Calculated properties

ZrNiAl-type HfRuP was studied in r2SCAN, where its elastic shear modulus equals 100 GPa, its Young's modulus E equals 263 GPa, its negative ratio of transverse to axial strain equals 0.31, its volumetric mass density equals 11.5 g/cm^3, its inverse volume compressibility equals 235 GPa and its Ranganathan–Ostoja-Starzewski anisotropy index equals 0.05.
the La-Nb-Pt-Sn compound LaNbPt2Sn2 (space group Pmn2_1, #31) was studied in r2SCAN, where its elastic shear modulus equals 47.9 GPa, its Young's modulus E equals 126 GPa, its negative ratio of transverse to axial strain equals 0.31, its volumetric mass density equals 10.1 g/cm^3, its inverse volume compressibility equals 112 GPa and its Ranganathan–Ostoja-Starzewski anisotropy index equals 0.14.